Calculated properties

| crystal | space group | system | theory | volume [Å³/atom] |
|---|---|---|---|---|
| KSe4Cl | F-43m, no. 216 | P = 4.5 GPa | PBE+D3(BJ) | 34 |